[rSCAN] Ag₂I₃ (R3̄c): DOS within ~0.2 eV of EF = 1.081 states/eV per atom
[vdW-DF-cx] SnSi₂CGe₂ (Imm2): DOS within ~0.2 eV of EF = 0.240 states/eV per atom